aluminium nitride (AlN), silver at the aluminum position (Ag_Al), charge +1, spin 3/2, about C3v symmetry, nucleus: Ag with 4 N at 2.12 to 2.13 Å, part of the defect and with the most spin by PBEsol on HSE06 geometries (remark: transition-metal guests' couplings missed their lab check; the orbital term is left out, and may be large) -> axial ¹⁰⁷Ag hyperfine coupling b (A∥ = a + 2b) 0.56 MHz
m-hafnium dioxide, complex of strontium at the hafnium position and sulfur at the oxygen position (Sr_Hf–S_O), charge +2, on the O site with 3 Hf at 2.04 to 2.14 Å, atom: O with 1 S at 1.65 Å, 2 Hf at 2.10 to 2.39 Å and 1 Sr at 2.44 Å, 1.6 Å from the defect by r²SCAN -> Bader charge of O (ground state) -1.28 e, change in the Bader charge of O (from the perfect crystal) 0.01 e
fluorinated ZnO(10-10) in the wurtzite structure, 11.9×10¹⁴ F/cm², ligand transfer F* + Ga(NMe2)3 → NMe2* + GaF(NMe2)2, which hands NMe2 to a top Zn atom (originally bonded to 4 F and 1 O), 1.34 nm^2 surface supercell by HSE06-D3(BJ)//r²SCAN+rVV10 (remark: r2SCAN+rVV10 missed its lab check on barriers; a higher saddle may lie on the way; its electronic state is in doubt; the path was followed in a higher electronic state; the surface is metastable, as it has a lower form) -> activation barrier (from the adsorbed state) 1.75 eV, transition-state energy (relative to the separated reactants) -0.40 eV, reverse barrier (from the adsorbed products) 0.54 eV
perfect crystal of C11b MoSi2, loaded normal to the (101) plane at 0 K, laterally constrained and unsheared, in its minimal cell (no slip allowed) by r²SCAN -> mean lateral stress (at the highest normal stress, tension positive) 13.1 GPa
amorphous oxide with a metal composition of In:Ga:Zn = 1:3:2, O atom (bonded to 2 In and 2 Zn; 3.75 Å from the defect) at interstitial H (charge -1; as a hydroxyl; nearest metals Ga at 2.3 Å, Zn at 2.4 Å, Zn at 2.7 Å, In at 2.8 Å and Ga at 2.8 Å) by LAK on r²SCAN geometries (remark: such values missed their lab check; a learned potential made the glass; metals trap two of the electrons, and in HSE06 such forms are almost never as stable as charge +1; includes a lasting rearrangement of the glass; the sign means little, as η is near 1) -> quadrupole coupling C_Q of ¹⁷O 1.67 MHz
S in hcp Ru at the symmetric tilt grain boundary with boundary plane (11-22) and rotation axis [1-100], one impurity atom per 0.95 nm² by PBEsol (remark: the same calculation in r2SCAN missed its lab check) -> segregation energy from a substitutional site in bulk Ru (negative if bound) (most stable site) -0.87 eV
pristine Mo(110) slab, band of the bend of CH bonded to two C and Mo (mixed with the bend of CH bonded to two C and two Mo; the 3rd highest in wavenumber of 6 such; 2 modes per cell) at the reacting site after the step aniline → NHPh* + H* (aniline dissociates at a bond to H), supercell cross-section 1.1 nm² by rev-vdW-DF2 (remark: not checked against measurements; the product may have lower forms) -> infrared intensity (per cell, field normal to the surface) 0.2 km/mol
single Re atom on free-standing ML 1T-PtS2 with a top-bottom S vacancy pair at the shortest possible separation, at the first-order saddle point of the penetration path by r²SCAN+rVV10 -> distance from the sheet's mid-plane 1.20 Å, Bader charge of Re 0.96 e, Hirshfeld moment of Re 2.51 μB, net spin moment 3 μB, shortest Re-S distance 2.40 Å, shortest Re-Pt distance 2.44 Å
InN (P63mc) with Sn on 6.25% of the In sites (2.0×10²¹ cm⁻³), periodic array of neutral dopants, at the undoped r2SCAN lattice, no spin-orbit coupling by r²SCAN (remark: not checked against measurements) -> calculated band gap of the undoped host 0.069 eV
α-aluminium oxide (space group R-3c), molybdenum at the aluminum position (Mo_Al), total magnetic moment 0 μB for q = +3 and 1 μB for q = +2 by DD-r²SCAN -> mass-weighted displacement ΔQ between the charge states (+3/+2) 1.28 amu^½ Å, largest displacement of an atom between the charge states (+3/+2) 0.13 Å
shorted FeCAP made of (001)-oriented Pca21 Hf0.5Zr0.5O2 and Cu(111) electrodes, 8 cation planes thick, ordered alloy, fcc Cu strained to fit the film, abrupt single-domain model, polarization counted from cubic fluorite, polarized from bottom to top, with one O moved from the film's outermost layer into the electrode at the top interface, one per 79 Å², neutral cell, planes counted from the interface that the polarization points away from by r²SCAN+rVV10 (remark: not checked against measurements) -> density of states at the Fermi level in cation plane 1 0.050 per eV per cation, density of states at the Fermi level in cation plane 2 0.0024 per eV per cation, density of states at the Fermi level in cation plane 3 0.00015 per eV per cation, density of states at the Fermi level in cation plane 4 1.5e-05 per eV per cation, density of states at the Fermi level in cation plane 5 3.9e-05 per eV per cation, density of states at the Fermi level in cation plane 6 0.00060 per eV per cation
indium(III) phosphide (InP), complex of the indium vacancy and antisite phosphorus on the indium sublattice (V_In–P_In), charge state 0, total spin 1/2, point group approx. Cs by HSE06 (remark: a lower, rearranged state exists) -> net spin on all the In atoms 0.04 electrons, net spin on all the P atoms 0.96 electrons
gaseous BMe2(CH2Ph), name: (benzyl)dimethylborane by binary-encounter-Bethe (BEB) theory on G0W0 levels//ωB97X-D3(BJ) (remark: this method missed its lab check) -> peak total electron-impact ionization cross section 25.7 Å²
the reaction SiH2I2* → SiH2I* + I* on Co/Si-terminated CoSi(100) precovered with 3.2 Me-amd per nm², 1.56 nm² cell, Me-amd: N,N'-dimethylacetamidinate by harmonic transition-state theory on optB88-vdW//rev-vdW-DF2 (remark: the same calculation in rev-vdW-DF2 missed its lab check on clean surfaces' barriers; it may split as it lands; the layer has a lower arrangement that the search missed; the saddle has no imaginary mode on a rigid slab; the saddle is mainly another motion than the bond's breaking) -> log10 of the forward rate constant in s⁻¹ (200 °C) 6.9, log10 of the forward rate constant in s⁻¹ (300 °C) 7.8, log10 of the forward rate constant in s⁻¹ (400 °C) 8.4
amorphous In-Ga-Zn oxide (In:Ga:Zn = 2:1:3), O atom (bonded to 3 In at 2.05 to 2.14 Å), defect-free, quenched sample 7 by LAK on r²SCAN geometries (remark: such values missed their lab check; a learned potential made the glass) -> quadrupole coupling C_Q of ¹⁷O 3.24 MHz
pristine (101) facet of anatase TiO2, surface Ti atom (bonded to 5 O, and to S of the adsorbate; 0.8 Å below the adsorbate-free surface's top heavy atom) beside intact adsorbed MeSH, areal coverage of 0.86 per square nanometer by r²SCAN on r²SCAN+rVV10 geometries -> Bader charge of Ti (ground state) 2.26 e, Bader charge of Ti (with the core hole, counting its charge) 2.05 e
the reaction HCN* → CN* + H* on Si-terminated Mo3Si(110) precovered with 17.7 Si per nm², 1.35 nm² cell by harmonic transition-state theory on r²SCAN+rVV10//rev-vdW-DF2 (remark: the same calculation in rev-vdW-DF2 missed its lab check on clean surfaces' barriers; the surface itself rearranges; the layer rearranges into a lower form than its reference; the search may have missed a lower arrangement of the layer; the saddle is mainly another motion than the bond's breaking) -> log10 of the backward rate constant in s⁻¹ (300 °C, per site at unit coverages) 7.3
unsupported (010) nanosheet comprising 6 cationic layers of orthorhombic Pca21-Hf0.5Zr0.5O2, [001] polar axis, layer-by-layer Hf/Zr ordering, peroxide-type O adsorption on both faces (2 added O per face per 27 Å²) by r²SCAN+rVV10 (remark: not checked against measurements; the k-mesh can miss a band edge) -> ionisation energy (face with the higher vacuum level) 7.99 eV, ionisation energy (face with the lower vacuum level) 6.83 eV, electron affinity (face with the higher vacuum level) 5.03 eV, electron affinity (face with the lower vacuum level) 3.86 eV
amorphous GaZnO_x (Ga/Zn = 1/1), Zn atom (bonded to 4 O; 3.82 Å from the defect) at an O vacancy with one H 2.2 Å away (charge -1; as H on metal; the missing O was bonded to 1 Ga and 3 Zn; the metals nearest to the vacant site are Zn at 1.5 Å, Zn at 1.9 Å, Zn at 2.1 Å, Ga at 2.3 Å and Ga at 3.4 Å) by HSE06 on r²SCAN geometries (remark: such values missed their lab check; a learned potential made the glass; the structure isn't a minimum in HSE06; metals trap two of the electrons) -> quadrupole coupling C_Q of ⁶⁷Zn 31.2 MHz
association complex formed by In(C2H5)2(CH3) and Zn(C2H5)2 in the gas phase before they exchange ligands to yield In(C2H5)3 and Zn(C2H5)(CH3), 2S+1 = 1 by r²SCAN-D4//ωB97X-D3(BJ) (remark: not checked against measurements) -> enthalpy at 298 K relative to the separated reactants -34.2 kJ/mol
SiH3SiH2SiH2(ads) → SiH3SiH2(ads) + SiH2(ads) on Mo5Si3(110) with Si termination by harmonic transition-state theory on r²SCAN+rVV10//rev-vdW-DF2 (remark: the same calculation in rev-vdW-DF2 missed its lab check on barriers) -> log10 of the backward rate constant in s⁻¹ (300 °C, per site at unit coverages) 4.7
ordered AlSb0.125As0.875 (space group F-43m), silicon interstitial defect (Si_i), ordered alloy, under the most favorable growth conditions for the defect, Δμ_Si = 0 eV relative to the elemental phase by r²SCAN with HSE06 band edges (remark: a lower state may be missing; an unsure finite-size correction; not checked against measurements) -> formation energy with Fermi level at valence band top (charge +4) 2.00 eV, formation energy with Fermi level at valence band top (charge +3) 2.27 eV
gallium(III) phosphide (GaP), antisite phosphorus on the gallium sublattice (P_Ga), charge +1, spin 1/2, about C3v symmetry, nucleus: Ga with 4 P at 2.36 to 2.37 Å, 9.86 Å from the atom with the most spin, mean of 3 alike by r²SCAN on HSE06 geometries -> net spin on the atom (in its Voronoi cell) 0.004 electrons
amorphous GaZnO_x (Ga/Zn = 1/5), O atom (neighbours Ga at 1.95 Å (which has 4 O), Zn at 1.95 Å (4 O), Zn at 1.96 Å (4 O), Zn at 2.02 Å (4 O)), melt-quench model no. 3, without defects, 1 eV smearing, energy calibration from the experimental ZnO peak position by r²SCAN with a full core hole (remark: not checked against measurements; a learned potential made the glass) -> peak cross-section of the O K-edge absorption (1st of 3 peaks) 1.06 Mb, peak cross-section of the O K-edge absorption (2nd of 3 peaks) 1.06 Mb, peak cross-section of the O K-edge absorption (3rd of 3 peaks) 0.42 Mb
elementary reaction Ti(CH3)Cl3* → Ti(CH3)Cl2* + Cl* on the Si-terminated (111) surface of C54-phase TiSi2 at a preadsorbed H coverage of 17.6 nm⁻², cell cross-section 1.36 nm^2 by harmonic transition-state theory on RPBE//rev-vdW-DF2 (remark: the layer has a lower arrangement that the search missed; the barrier may be far too high, as the path may not begin at the reactant's lowest pose; the saddle has no imaginary mode on a rigid slab; the surface itself rearranges; the search may have missed a lower arrangement of the layer; may include a further rebuilding of the surface; may be too fast, as any rise to the separated fragments isn't counted) -> log10 of the reaction probability per collision from the gas (300 °C, if the layer doesn't block it) -18.7
4H-carborundum, nitrogen interstitial defect (N_i), 4H phase, 1 × 10^20 cm^-3 of defects with charge -1, ignoring scattering by free carriers, mean over crystal directions by PBEsol (partly with r²SCAN force constants) + T-matrix and Boltzmann transport (remark: the same calculation in r2SCAN missed its lab check on dopants that give free carriers; the defect's scattering is probably a little low; from a small supercell, whose images affect the defect strongly) -> reduction of the lattice thermal conductivity at 300 K 63 %, added thermal resistivity at 300 K 3.9 m K/kW
rutile GeO2 (space group P42/mnm), vacancy of Ge, net spin 1 μB at charge -1 and 2 μB at charge -2, in a metastable form at charge -1 by HSE06 (remark: may be a broken-symmetry spin state) -> mass-weighted displacement ΔQ between the charge states (-1/-2) 2.13 amu^½ Å, largest displacement of an atom between the charge states (-1/-2) 0.16 Å
Zn-Hf co-doped h-BN-like AlN (8.33% Zn, 8.33% Hf of cation sites), constrained to be planar, +3% biaxial strain relative to the wurtzite phase's (0001) plane, one Al40Zn4Hf4N48 SQS cell by r²SCAN+rVV10 -> effective coordination number of Al 4.0, mean bond length of Al 1.902 Å, effective coordination number of Zn 4.2, mean bond length of Zn 2.025 Å, effective coordination number of Hf 4.6, mean bond length of Hf 2.047 Å
elemental silicon (Si), complex of an iron interstitial defect and indium at a substitutional site (Fe_i–In_Si), most favourable atomic arrangement for each defect charge by r²SCAN -> lowest principal value of the elastic dipole (positive if it expands the crystal) (charge +1, Fermi level at the valence band top) 6.5 eV, middle principal value of the elastic dipole (positive if it expands the crystal) (charge +1, Fermi level at the valence band top) 10.6 eV, highest principal value of the elastic dipole (positive if it expands the crystal) (charge +1, Fermi level at the valence band top) 11.9 eV
Ge(111)-Cl surface with 4.8 nm⁻² of additional adsorbed Cl on top of one Cl per top Ge atom, removal of one surface atom as GeCl4(g), 1.25 nm^2 surface supercell by RPBE//r²SCAN+rVV10 (remark: not checked against measurements; a rebuilt layer, which a real surface needn't reach; an upper bound) -> removal energy (at the easiest site found, with any ligands taken from the surface) 0.80 eV
breakdown of CHCHCCHCHC already adsorbed on rhodium (100) into CHCHCCH* and CHC* by RPBE//rev-vdW-DF2 -> activation barrier from the adsorbed reactant 1.14 eV
gaseous WF5(NCO), name: pentafluoro(isocyanato)tungsten by binary-encounter-Bethe (BEB) theory on G0W0 levels//ωB97X-D3(BJ) (remark: not checked against measurements) -> total electron-impact ionization cross section at 200 eV 12.7 Å², total electron-impact ionization cross section at 500 eV 8.36 Å², total electron-impact ionization cross section at 1000 eV 5.31 Å²